First-principles data

Calculations on HfS2 (P-3m1) with Br on 2.08% of the S sites (6.2×10²⁰ cm⁻³) (bulk layered crystal, periodic array of neutral dopants, at the undoped r2SCAN+rVV10 lattice, no spin-orbit coupling) with TASK on r2SCAN+rVV10 geometries (remark: the same calculation in HSE06 missed its lab check) yield a c-axis optical effective mass of the undoped host at the same electron density in the rigid-band approximation of 3.63 m₀ and an optical effective mass for E ⊥ c (pure host, rigid bands, equal electron count) of 0.504 m₀.
Calculations on R3m γ-InSe with 3.12% Cd_In (Cd concentration 5.3×10²⁰ cm⁻³) (bulk layered host, neutral dopants in periodic supercell geometry at the site neighboring 3 Se and 1 In (bottom half of the layer in z), lattice held at undoped r2SCAN+rVV10 values, site sym. 3m, w/o SOC) with HSE06 on r2SCAN+rVV10 geometries (remark: this method missed its lab check; another form is close in energy, and other methods may prefer it) yield a conductivity effective mass along c for the undoped host with rigid bands at the same hole concentration of 0.240 m₀ and a conductivity effective mass perpendicular to c for the undoped host with rigid bands at the same hole concentration of 1.33 m₀.
Calculations on heavily arsenic-doped ZnO (P63mc, 2.78% of the zinc replaced, 1.2×10²¹ dopant atoms/cm³) (q = 0 dopants in a periodic supercell, undoped-host r2SCAN lattice parameters, site symmetry C_s, scalar-relativistic) with TASK on r2SCAN geometries (remark: the same calculation in HSE06 missed its lab check; another form is close in energy, and other methods may prefer it) yield a c-axis optical effective mass of the undoped host at the same electron density in the rigid-band approximation of 0.447 m₀ and an optical effective mass for E ⊥ c (pure host, rigid bands, equal electron count) of 0.467 m₀.